DFT results

- intermetallic NiAgIn₄ (#97): DFT (LDA) (remark: doubtful: it includes the strain energy of another functional's geometry) ΔE_mix vs. I4/mcm AgIn₂ and I4/mcm NiIn₂ 55.04 meV atom⁻¹